Calculations on InMe3 adsorbed on Si0.5Ge0.5(100)-(2×1), with one Cl on each dimer atom (coverage 0.82 per nm², reacted: split into InCH3Cl (with Cl from the surface, on Si) and C2H6 (unbound), 2 In-C bonds opened and 1 C-C bond formed) with RPBE-D3//r²SCAN+rVV10 (remark: not checked against measurements; one random arrangement of the alloy; other products may be lower) yield an energy change on reactive adsorption of the gas-phase molecule (negative if exothermic) of -1.75 eV.

Calculations on the dissociation of adsorbed SiHF into adsorbed SiH and F on Mo(321) with harmonic transition-state theory on r²SCAN+rVV10//rev-vdW-DF2 (remark: the same calculation in rev-vdW-DF2 missed its lab check on barriers) yield a log10(kf/s⁻¹) at 200 °C of 7.3, a log10(kf/s⁻¹) at 300 °C of 8.2, a log10(kf/s⁻¹) at 400 °C of 8.8 and a log10 of the reverse rate constant in s⁻¹ at 300 °C, per site at unit coverages of 2.8.

With LDA on rescaled PBEsol geometries, we obtain for the [1-10] step on the (110) surface of WSi2 (C11b structure, unreconstructed, one layer high, from the vicinal (1 1 -1) surface with terraces 7.8 Å wide, lowest-energy edge termination in PBEsol at midway chemical potentials, whose least coordinated atom is Si with 5 neighbours, with 1 more Si atom per period than the crystal and its terraces would have) (remark: the same calculation in r2SCAN+rVV10 missed its lab check; not converged with the slab's thickness or the k-mesh; the unreconstructed terrace may be unstable against steps) a step energy per repeat unit at the midpoint of the pure-element chemical potential limits of -120 meV, an E_step per unit length (μ midway between the pure-element limits) of -26.6 meV/Å, an E_step per period (W-rich, μ_W = μ of pure W) of 204 meV and an E_step per period (Si-rich, μ_Si = μ of pure Si) of -444 meV.

Calculations on polar orthorhombic (Pca21) ZrO2 with Ga on 3.12% of the cation sites and Ta on 3.12% of the cation sites (stress-free, one quasi-random Zr30GaTaO64 cell) with DFT (LDA) yield a tr(ε^S)/3 (static, relative) of 25.1, a κ along the long axis a (static, fixed strain) of 21.4, a static relative permittivity εr along the b axis at constant strain of 27.3 and an ε33^S (static, polar axis c) of 26.5.

With harmonic transition-state theory on RPBE//rev-vdW-DF2, we obtain for the reaction dmap* → CH3N(CH3)CH2C(CH3)O* + H* on Ni/Si-terminated NiSi(111) (dmap: 1-dimethylamino-2-propoxide) a log10(kf/s⁻¹) at 200 °C of -3.0, a log10(kf/s⁻¹) at 300 °C of -0.3, a log10(kf/s⁻¹) at 400 °C of 1.7 and a log10 of the reverse rate constant in s⁻¹ at 300 °C, per site at unit coverages of -1.2.

Calculations on an O atom (neighbours Ga at 1.82 Å (which has 4 O), Ga at 1.85 Å (3 O), Zn at 2.03 Å (5 O); 3.08 Å from the defect) at an O vacancy (charge +1; the missing O was bonded to 1 In, 1 Ga and 1 Zn; nearest metals Ga at 1.9 Å, In at 2.1 Å, Zn at 2.2 Å, Ga at 3.6 Å and Ga at 3.7 Å) in amorphous InGaZnO4 quenched at 3 K/ps with DFT-r2SCAN (remark: a learned potential made the glass; this form is never the stable one in HSE06) yield a s-like net spin within the atom's PAW radius of 0.005 electrons and an atomic p spin population (PAW sphere) of 0.047 electrons.

With DFT (LDA), we obtain for a bilayer of H-WSTe (S-W-Te from the bottom) on MoSe2 sliding from AbA BaB to AbA CbC stacking (bottom-up stacking notation, uppercase anions, strained into a commensurate 1×1 cell) (remark: not checked against measurements; the LDA lacks long-range dispersion) a binding energy between AbA BaB-stacked layers of 13.17 meV/Å².

With LAK on r²SCAN geometries, we obtain for an O atom (bonded to 1 Ga and 3 Zn; 2.83 Å from the defect) at interstitial H (charge -1; as H on metal; nearest metals Ga at 1.6 Å, Ga at 2.3 Å, Zn at 2.6 Å, Zn at 3.1 Å and Zn at 3.3 Å) in non-crystalline In–Ga–Zn oxide with [In]:[Ga]:[Zn] = 1:3:6 (remark: such values missed their lab check; a learned potential made the glass; usually not the lowest form at this charge; the sign means little, as η is near 1) a nuclear quadrupole coupling constant C_Q of ¹⁷O of -1.78 MHz.